We ran r2SCAN+rVV10 on triclinic RbTlBr3 (P-1, No. 2) and found that its calculated E_g^dir is 2.23 eV.
We ran PBE0 on orthorhombic CoB2O3F2 (Cmc2_1, No. 36) and found that its DFT-PBE0 energy gap E_g is 5.92 eV.
We ran DFT (PBE) on orthorhombic Rh2As3 (Pbcn, No. 60) and found that its enthalpy of formation is -0.32 eV per atom.
We ran diffusion Monte Carlo on cohesion (with LDA's fixed nodes) on AsSeI (C2/m) and found that its cohesive energy E_coh from diffusion quantum Monte Carlo is 2.34 eV per atom.
When tetragonal K2HgS2 (I4/mmm, No. 139) is calculated with HSE06 hybrid DFT, the calculated E_g^dir is 3.13 eV.
When SrC2O2N2 (P21/c) is calculated with r2SCAN+rVV10, the ρ is 3.49 g/cm3, the formation energy with respect to competing phases is 77 meV atom⁻¹ and the atomization energy per atom is 6.00 eV per atom.
We ran DFT (HSE06) on tetragonal KCrF3 (start: HSE06) and found that its HSE06 starting-point band gap for G0W0 is 3.43 eV.
We ran DFT-LDA on rhombohedral Lu3InO6 (R-3, No. 148) and found that its V/N is 13.2 A^3/atom.
We ran r2SCAN+rVV10 on orthorhombic TlLuSn2S4 (Cmmm, No. 65) and found that its compression modulus is 59 GPa.
We ran r2SCAN meta-GGA on monoclinic Cu3TiO4 (C2/m, No. 12) and found that its magnetic moment is 0.00 μB per atom.
When tetragonal YNi2Ge2 (I4/mmm, No. 139) is calculated with r2SCAN+rVV10, the ρ is 7.42 g/cm3, the formation energy with respect to competing phases is -54 meV atom⁻¹, the atomization energy per atom is 5.19 eV per atom and the electronic density of states at the Fermi level N(E_F) is 0.60 per eV per atom.
When orthorhombic CsTe (Pnma, No. 62) is calculated with DFT (PBE), the magnetic moment is 0.00 μB per atom.
When hexagonal Rb2Ni3Se4 (P6_3/mmc, No. 194) is calculated with DFT (PBE), the enthalpy of formation is -0.64 eV per atom.
We ran r2SCAN meta-GGA on cubic LuNi2Bi (Fm-3m, No. 225) and found that its enthalpy of formation is -0.24 eV per atom.
When VO (R-3m) is calculated with PBE+U, the largest local moment is 2.15 μB, the spontaneous magnetization is 0.00 T and the E(lowest non-FM order) − E(FM) is -399 meV per magnetic atom.
We ran DFT-LDA on hexagonal KCdSn (P6_3/mmc, No. 194) and found that its ρ is 5.63 g/cm3 and its electronic density of states at the Fermi level N(E_F) is 0.33 per eV per atom.
When triclinic MgScReO6 (P-1, No. 2) is calculated with r2SCAN+rVV10, the compression modulus is 59 GPa.
When tetragonal Rb2MgZnBr6 (P4/m, No. 83) is calculated with HSE06, on PBEsol's cells, the HSE06 bandgap pressure coefficient dE_g/dP is 165.9 meV per GPa.
When orthorhombic CaCrAs (Pnma, No. 62) is calculated with r2SCAN meta-GGA, the ρ is 4.45 g/cm3, the formation energy with respect to competing phases is 48 meV atom⁻¹, the atomization energy per atom is 3.63 eV per atom and the electronic density of states at the Fermi level N(E_F) is 0.01 per eV per atom.
When hexagonal CsCaBi (P-62m, No. 189) is calculated with HSEsol, the V/N is 41.6 A^3/atom.
When Cs2CaBeF6 (Fm-3m) is calculated with r2SCAN0, the magnetic moment is 0.00 μB per atom.
When monoclinic CsLuI4 (P2/c, No. 13) is calculated with HSEsol, the enthalpy of formation is -1.57 eV per atom.
We ran r2SCAN meta-GGA on rhombohedral GdZrN2 (R-3m, No. 166) and found that its ρ is 8.54 g/cm3, its atomization energy per atom is 6.72 eV per atom and its electronic density of states at the Fermi level N(E_F) is 0.25 per eV per atom.
When ReSiO4 (I41md) is calculated with r2SCAN meta-GGA, the ρ is 8.05 g/cm3 and the atomization energy per atom is 6.00 eV per atom.
When tetragonal SrLaF5 (P4/mmm, No. 123) is calculated with r2SCANh, the magnetic moment is 0.00 μB per atom.
When rhombohedral KAsF6 (R-3, No. 148) is calculated with r2SCAN+rVV10, the enthalpy of formation is -2.69 eV per atom.
When ZrWI7 (Cm) is calculated with r2SCAN+rVV10, the ρ is 5.46 g/cm3, the formation energy with respect to competing phases is 61 meV atom⁻¹ and the atomization energy per atom is 3.33 eV per atom.
When orthorhombic KAgCrO4 (Imma, No. 74) is calculated with r2SCAN+U, the enthalpy of formation is -1.53 eV per atom.
We ran r2SCAN meta-GGA on La2MnCrO6 (P-1) and found that its magnetic moment is 0.00 μB per atom.
We ran r2SCAN meta-GGA on cubic MgRh2Pb (Fm-3m, No. 225) and found that its enthalpy of formation is -0.36 eV per atom.
When hexagonal YbCdGe (P-62m, No. 189) is calculated with r2SCAN meta-GGA, the magnetic moment is 0.00 μB per atom.
When hexagonal V2NiB6 (P6/mmm, No. 191) is calculated with r2SCAN meta-GGA, the enthalpy of formation is -0.42 eV per atom.